| Formula | Space group | Method | r2SCAN volume at 300 K including vibrational effects [A^3/atom] |
|---|---|---|---|
| HgTi3N2 | P63/mmc, hexagonal | r²SCAN, at 300 K with vibrations | 12.74 |